VPd2Cu (I4/mmm) / DFT (r2SCAN) / magnetic moment 0.00 μB per atom
Al5Ti4 (I4/mmm) / DFT (r2SCAN) / magnetic moment 0.00 μB per atom
Zn3Li4NaF12 (Im-3) / DFT (r2SCAN) / magnetic moment 0.05 μB per atom
Cu2Ti3VP6O24 (P1) / r²SCAN+U / magnetic moment 0.03 μB per atom